{"formula": "YCo3B2", "sg": "P6/mmm, no. 191", "case": "same cell size and shape as ScCo3B2", "xc": "revTPSS", "remark": "doubtful", "net spin moment [μB/atom]": 0.00}
{"formula": "ScLiZnAl", "sg": "F-43m, no. 216", "xc": "PBEsol", "ΔH_f [eV atom⁻¹]": -0.30}
{"formula": "Ag2ZnSiO4", "sg": "Pc, no. 7", "xc": "PET-MAD-S 1.6 (machine-learned potential)", "lowest optical-branch frequency at the BZ center (negative for an imaginary mode) [cm-1]": 43.87}
{"formula": "Hf4CB3", "sg": "P4/mmm", "xc": "HSE06", "calculated band gap [eV]": 0.00}